formula, case, functional, remark, energy relative to the polar o-phase (Pca2_1) [meV per formula unit]
"vacancy-compensated Dy-doped HfO2 (monoclinic, P21/c) with 12.5% Dy on cation sites and 3.12% vacancies on O sites", "no applied stress, one SQS realization with cell contents Hf28Dy4O62", HSE06 on r2SCAN+rVV10 geometries, not checked against measurements, -42.0
tetragonal (P42/nmc) HfO2 with La on 3.12% of the cation sites and Ta on 3.12% of the cation sites, "stress-free, one quasi-random Hf30LaTaO64 cell", r2SCAN+rVV10, "this method missed its lab check; the tetragonal cell is distorted, and is tetragonal only on average", 67.0
antipolar Pbca phase of HfO2 with Sc substituted on 6.25% of the cation sites and 1.56% of the O sites vacant for charge compensation, "no applied stress, one SQS realization with cell contents Hf30Sc2O63", r2SCAN meta-GGA, not checked against measurements, -12.4
cation–anion co-doped tetragonal ZrO2 (P42/nmc) with Al on 12.5% of cation sites and F on 6.25% of anion sites, "no applied stress, one SQS realization with cell contents Zr28Al4O60F4", DFT-LDA, the same calculation in r2SCAN+rVV10 missed its lab check; the polar phase is strongly distorted; a more distorted form of the stress-free polar phase is lower, -42.7
antipolar o-Hf0.5Zr0.5O2 (Pbca) with 3.12% of cation sites occupied by Y and 3.12% by Ta, "no applied stress, one SQS realization with cell contents Hf15Zr15YTaO64", HSE06 on r2SCAN+rVV10 geometries, not checked against measurements, -10.4
"tetragonal Hf0.5Zr0.5O2:In,Ta (P42/nmc, 12.5% In and 12.5% Ta relative to all cations)", "no applied stress, one SQS realization with cell contents Hf12Zr12In4Ta4O64", DFT (PBEsol), the same calculation in r2SCAN+rVV10 missed its lab check, 38.9
antipolar orthorhombic (Pbca) Hf0.5Zr0.5O2 with Ti on 3.12% of the cation sites, "stress-free, one quasi-random Zr16Hf15TiO64 cell", DFT-LDA, not checked against measurements, -15.3
antiferroelectric orthorhombic (Pbca) Hf0.5Zr0.5O2 doped with nitrogen at 9.38% of the anion sites and compensated by vacancies at 4.69% of the oxygen sites, "no applied stress, one SQS realization with cell contents Hf16Zr16O55N6", DFT-LDA, not checked against measurements; a more distorted form of the stress-free polar phase is lower, -17.2
Fe-doped tetragonal (P42/nmc) HfO2 with Fe on 12.5% of cation sites and compensating vacancies on 3.12% of O sites, "no applied stress, one SQS realization with cell contents Hf28Fe4O62", DFT-LDA, "the same calculation in r2SCAN+rVV10 missed its lab check; the tetragonal cell is distorted, and is tetragonal only on average", -26.7
tetragonal polymorph of Hf0.5Zr0.5O2 (P42/nmc) with silicon replacing 9.38% of the host cations, "no applied stress, one SQS realization with cell contents Zr15Hf14Si3O64", DFT-LDA, "the same calculation in r2SCAN+rVV10 missed its lab check; the tetragonal cell is distorted, and is tetragonal only on average", -61.9
"monoclinic (P21/c) HfO2:Ce, 6.25% cation substitution, dopants in successive adjacent cation planes perpendicular to the polar phase's c direction", "Hf30Ce2O64 supercell, cell shape and volume relaxed to zero stress", HSE06 on r2SCAN+rVV10 geometries, not checked against measurements, -53.9
Gd-doped tetragonal (P42/nmc) ZrO2 with Gd on 12.5% of cation sites and compensating vacancies on 3.12% of O sites, "no applied stress, one SQS realization with cell contents Zr28Gd4O62", DFT (PBEsol), the same calculation in r2SCAN+rVV10 missed its lab check; a more distorted form of the stress-free polar phase is lower, -50.0
"tetragonal ZrO2:Y,Ta (P42/nmc, 12.5% Y and 12.5% Ta relative to all cations)", "no applied stress, one SQS realization with cell contents Zr24Y4Ta4O64", DFT-LDA, the same calculation in r2SCAN+rVV10 missed its lab check, -19.0
tetragonal (P42/nmc) Hf0.5Zr0.5O2 with Er on 18.8% of the cation sites and compensating vacancies on 4.69% of the O sites, "stress-free, one quasi-random Hf13Zr13Er6O61 cell", HSE06 on r2SCAN+rVV10 geometries, "the same calculation in r2SCAN+rVV10 missed its lab check; the polar phase is strongly distorted; a more distorted form of the stress-free polar phase is lower; the tetragonal cell is distorted, and is tetragonal only on average; nearer to cubic than to tetragonal", -66.9
non-polar Pbcn phase of Hf0.5Zr0.5O2 with 12.5% of the cations replaced by Sb and 3.12% of the O sites vacant for charge compensation, "no applied stress, one SQS realization with cell contents Hf14Zr14Sb4O62", HSE06 on r2SCAN+rVV10 geometries, not checked against measurements, 10.8
V-doped t-Hf0.5Zr0.5O2 (P42/nmc) with 12.5% of cation sites substituted and 3.12% of cation sites vacant for charge compensation, "no applied stress, one SQS realization with cell contents Zr14Hf13V4O64", DFT-LDA, "the same calculation in r2SCAN+rVV10 missed its lab check; the tetragonal cell is distorted, and is tetragonal only on average", -27.9